Within r2SCAN, K2Na2SnO4 [C2/m] is found to have a lowest Γ-point phonon frequency excluding acoustic modes (imaginary reported as negative) of 116.5 cm^-1. Within r2SCAN, MoPt2-type WPt2 (-2.25% uniaxial strain along [100]) is found to have a calculated electronic band gap of 0.00 eV. Ba2IrZnN [P4/mmm] was studied in HSE06, where its lowest Γ-point phonon frequency excluding acoustic modes (imaginary reported as negative) equals 32.19 cm^-1. Within r2SCAN, Ba5Se4Te [I4/m] is found to have a ρ of 4.915 g/cm^3, a mean nearest-neighbour distance of 3.299 Å, a cell length a of 10.64 Å, a unit-cell edge length c of 6.747 Å and an average of the 6 shortest interatomic distances from the Ba site of 3.368 Å. Within HSE06+D3(BJ), LuBrI2 [P21/m] (-0.75% biaxial strain in the (010) plane) (remark: without LO-TO splitting) is found to have a maximum zone-center phonon frequency (no LO-TO splitting) of 167 cm^-1. Within r²SCAN+rVV10, HfPt2S4Se2 [P-3m1] is found to have a mh* (harmonic average over directions) of 1.176 m_e. Within r2SCAN, InGa2Sn [P4/mmm] (remark: doubtful) is found to have a mean magnitude of the group velocity on the Fermi surface of 11.67 10⁵ m/s. Within WC, BaInCu2 [R3m] is found to have an E_f of -0.13 eV atom⁻¹.